Simulation summary

PBEsol predicts that B20 RuSi (at a pressure of 3 GPa) has a lowest zone-center optical phonon frequency (negative if imaginary) of 165.9 cm-1. SevenNet-0 (machine-learned potential) gives BaCaF2Cl2 in P4mm a lowest zone-center optical phonon frequency (negative if imaginary) of 62.30 cm-1. AM05 predicts that MnPtSb in F-43m has a lowest zone-center optical phonon frequency (negative if imaginary) of 169.3 cm-1. PBE gives wurtzite InSb in P63mc, #186 a lowest zone-center optical phonon frequency (negative if imaginary) of 29.79 cm-1. MACE-MPA-0 (machine-learned potential) predicts that ScAlN2 in P-6m2 has a lowest zone-center optical phonon frequency (negative if imaginary) of -100.2 cm-1. PET-OMat-S (machine-learned potential) predicts that NbTaC2 in P-6m2, #187 has a lowest zone-center optical phonon frequency (negative if imaginary) of 183.5 cm-1. r2SCAN gives ScInN2 in P3m1, #156 (-3% isotropic strain within the (0001) plane) a lowest zone-center optical phonon frequency (negative if imaginary) of 111.0 cm-1 and a one-third of the trace of the high-frequency dielectric tensor of 6.163. SevenNet-l3i5 (machine-learned potential) predicts that Ge3Bi2Se3Te3 in C2/m, #12 has a lowest zone-center optical phonon frequency (negative if imaginary) of -96.23 cm-1. PET-OMat-S (machine-learned potential) gives WP in P-6m2, #187 a lowest zone-center optical phonon frequency (negative if imaginary) of 357.2 cm-1. MACE-MPA-0 (machine-learned potential) predicts that GaAlBi2 in P3m1, #156 has a lowest zone-center optical phonon frequency (negative if imaginary) of 40.19 cm-1. PET-OMAD-S (machine-learned potential) predicts that In4S5Se in C2 (+0.5% uniaxial strain along [100]) has a lowest zone-center optical phonon frequency (negative if imaginary) of 56.16 cm-1. SevenNet-l3i5 (machine-learned potential) gives Mg7La in P4/mmm, #123 (+1% isotropic strain within the (001) plane) a lowest zone-center optical phonon frequency (negative if imaginary) of 71.92 cm-1. PBEsol gives AgCoAl in I4mm (+1.5% biaxial strain in the (001) plane) a lowest zone-center optical phonon frequency (negative if imaginary) of 139.2 cm-1. PBE+D3(BJ) gives SnPtS4 in C2/m, #12 (+3% isotropic strain within the (001) plane) a lowest zone-center optical phonon frequency (negative if imaginary) of 94.06 cm-1. PBEsol predicts that LiTaO3 in P4/mbm, #127 has a lowest zone-center optical phonon frequency (negative if imaginary) of -194.6 cm-1, a one-third of the trace of the high-frequency dielectric tensor of 5.463, an orientationally averaged refractive index in the long-wavelength limit of 2.337 and a birefringence (n_e − n_o) of 0.002. In experiments on LiTaO3 (R3c), the electronic permittivity is 4.497 (single crystal, in the basal plane, 300 K, polarized infrared reflectivity), the refractive index is 2.18 and the size of the birefringence is 0.002 (at 632.8 nm). PET-OMAD-S+D3(BJ) (machine-learned potential) predicts that Bi6TeSe5 in P3m1, #156 has a lowest zone-center optical phonon frequency (negative if imaginary) of 23.62 cm-1. PET-MAD-S 1.6 (machine-learned potential) gives CaCd2S3 in Cmmm a lowest zone-center optical phonon frequency (negative if imaginary) of -114.2 cm-1. PBEsol predicts that Li2WO4 in Fd-3m, #227 (+2.4% isotropic strain within the (001) plane) has a lowest zone-center optical phonon frequency (negative if imaginary) of 91.72 cm-1 and a one-third of the trace of the high-frequency dielectric tensor of 3.377. SevenNet-0 (machine-learned potential) predicts that CaZnNI in R3m, #160 has a lowest zone-center optical phonon frequency (negative if imaginary) of 63.24 cm-1. PBE+D3 gives LiAgClBr in P4/mmm, #123 (-1.2% isotropic strain within the (100) plane) a lowest zone-center optical phonon frequency (negative if imaginary) of -105.8 cm-1. PBEsol gives CaPb3 in Pm-3m, #221 a lowest zone-center optical phonon frequency (negative if imaginary) of 42.71 cm-1. PBEsol gives HfO2 in Pca21, #29 (+1% isotropic strain within the (001) plane) a lowest zone-center optical phonon frequency (negative if imaginary) of 120.3 cm-1, a one-third of the trace of the high-frequency dielectric tensor of 5.074 and an orientationally averaged refractive index in the long-wavelength limit of 2.252. In experiments on unstrained HfO2 (phase not stated), the electronic permittivity is 4 (from refractive index squared) and the refractive index is 1.95 (infrared). PET-OMat-S (machine-learned potential) predicts that LuScO3 in R3m, #160 has a lowest zone-center optical phonon frequency (negative if imaginary) of 116.2 cm-1. RPBE predicts that Al2NP in P3m1 has a lowest zone-center optical phonon frequency (negative if imaginary) of 149.2 cm-1.